Calculated properties

- NiPd (112̄0) in P6̄m2, thickness t = 9.3 Å: GGA-PBEsol nearest-neighbor distance averaged over all atoms 2.458 Å, height difference between the highest and lowest nuclei in the film 8.064 Å, smallest interatomic separation 2.355 Å
- LaSi2NbO8 in I-4m2, (100) surface, 3.4 Å film: GGA-PBEsol nearest-neighbor distance averaged over all atoms 1.727 Å, height difference between the highest and lowest nuclei in the film 2.599 Å, smallest interatomic separation 1.611 Å
- CrPAs (100) in C2/m, thickness t = 7.3 Å: GGA-PBEsol (remark: doubtful) nearest-neighbor distance averaged over all atoms 2.339 Å, height difference between the highest and lowest nuclei in the film 5.978 Å, smallest interatomic separation 2.280 Å
- SnZrS₂Se₂ in Pm, sheet, 3-layer stack: PBE+D3(BJ) nearest-neighbor distance averaged over all atoms 2.583 Å, thickness between the outermost atoms 15.06 Å, average spacing between neighboring layers 5.969 Å
- cubic GaN (110), thickness t = 8.0 Å: GGA-PBE nearest-neighbor distance averaged over all atoms 1.922 Å, height difference between the highest and lowest nuclei in the film 6.503 Å, smallest interatomic separation 1.861 Å
- tetradymite-type Sb₂SeTe₂, sheet, 3-layer stack: PBE+D3(BJ) nearest-neighbor distance averaged over all atoms 2.985 Å, thickness between the outermost atoms 26.62 Å, average spacing between neighboring layers 9.788 Å
- ZnHgTe₂ (112̄0) in R3m, thickness t = 4.4 Å: r²SCAN nearest-neighbor distance averaged over all atoms 2.626 Å, height difference between the highest and lowest nuclei in the film 2.939 Å, smallest interatomic separation 2.569 Å
- Mo (110), thickness t = 15.4 Å: DFT-LDA nearest-neighbor distance averaged over all atoms 2.646 Å, height difference between the highest and lowest nuclei in the film 13.03 Å, smallest interatomic separation 2.611 Å
- WS₃ in P4/ncc, sheet, 3-layer stack: r²SCAN+D3(BJ) nearest-neighbor distance averaged over all atoms 2.190 Å, thickness between the outermost atoms 16.96 Å, average spacing between neighboring layers 5.733 Å
- MgSiAs2 in P3m1, (11-20) surface, 8.0 Å film: GGA-PBEsol nearest-neighbor distance averaged over all atoms 2.361 Å, height difference between the highest and lowest nuclei in the film 7.260 Å, smallest interatomic separation 2.232 Å
- Ag₃Li (100) in I4/mmm, thickness t = 8.0 Å: GGA-PBEsol nearest-neighbor distance averaged over all atoms 2.753 Å, height difference between the highest and lowest nuclei in the film 6.043 Å, smallest interatomic separation 2.716 Å
- α-GeSe in Pnma, sheet, 2 layers: rev-vdW-DF2 nearest-neighbor distance averaged over all atoms 2.557 Å, thickness between the outermost atoms 8.144 Å, average spacing between neighboring layers 5.554 Å